Computed values

Crystal  Space group  System  Functional  Result
monoclinic Ti2SiGe  C2/m, no. 12  -3.6% (010) biaxial strain  PBEsol  longest Ge–neighbour distance in the first coordination sphere 2.952 angstrom; relative change in the (010) interplanar spacing 3.857 %
orthorhombic HfGe3O8  Cmmm, no. 65  -2.4% (001) biaxial strain  r²SCAN  longest Ge–neighbour distance in the first coordination sphere 1.934 angstrom; relative change in the (001) interplanar spacing 1.691 %
GeCSi6  Pm  -3% biaxial strain in the (001) plane  PBE  longest Ge–neighbour distance in the first coordination sphere 2.076 angstrom; relative change in the (001) interplanar spacing 1.966 %
Si7C4Ge3  Imm2  -1.5% biaxial strain in the (001) plane  PBEsol  longest Ge–neighbour distance in the first coordination sphere 2.337 angstrom; relative change in the (001) interplanar spacing 1.208 %